Simulation summary

## MnIrSi (P6̄2m, #189)
r²SCAN results
net magnetic moment: 1.32 μB/atom